r2SCAN run on La2RuCu2 (C2/m) finished: states at the Fermi level = 0.73 per eV per atom